r²SCAN on r²SCAN+rVV10 geometries run on β-Si3N4(0001) with 6.0 NH2 and 6.0 NH per nm², surface N atom (bonded to 2 H and Si, and to Hf of the adsorbate; level with the adsorbate-free surface's top heavy atom) beside intact adsorbed HfF4, coverage 0.67 per nm² finished: ground-state Bader charge of N = -1.61 e, N Bader charge (core-hole state, incl. hole charge) = -1.46 e
r²SCAN run on C in Fd-3m, relaxed [100] tensile loading at a fixed hydrostatic pressure of −2 GPa, stress and strain measured from equilibrium at that pressure finished: transverse strain ε_[010] under an applied tensile strain of 30% = 1.6 %, transverse strain ε_[010] under an applied tensile strain of 32.5% = 2.1 %, transverse strain ε_[010] under an applied tensile strain of 35% = 2.6 %, transverse strain ε_[010] under an applied tensile strain of 37.5% = 3.1 %, transverse strain ε_[010] under an applied tensile strain of 40% = 3.7 %, transverse strain ε_[010] under an applied tensile strain of 42.5% = 4.2 %
ωB97M-V//ωB97X-D3(BJ) run on gas-phase dissociation SnMe3(NEt2)⁻ → SnMe2(NEt2)⁻ + CH3 (remark: not checked against measurements; the ion is at best metastable) finished: fragmentation energy at 0 K = 0.63 eV
r²SCAN+rVV10 run on adsorbate-free Ru (0001) facet, F atom (bonded to 3 Ru of the surface; one of 2 alike) of the adsorbed product of the step WF5* → WF4* + F* (earlier: WF6 dissociates at its bond to F), adsorbed at an areal density of 0.99/nm² (remark: the product may have lower forms) finished: shortest F(adsorbate)–Ru(surface) bond length = 2.22 angstrom, d_max(F–Ru_surf) = 2.26 angstrom, Δz above the uppermost heavy atom of the adsorbate-free surface = 1.6 angstrom